We ran B3LYP-D4/C-PCM with no outer waters on aqueous [La(OH)4(H2O)]⁻ (distorted trigonal bipyramidal, singlet) and found that its harmonic frequency of the highest-energy normal mode is 3844 cm⁻¹. When the aqueous species Co(SO4)2(H2O)4²⁻ (octahedral, quartet, ligand bound by 2 sulfuryl O; ligand, in any protonation state: sulfate) is calculated with B3LYP-D4/C-PCM with no outer waters, the harmonic frequency of the highest-energy normal mode is 3805 cm⁻¹.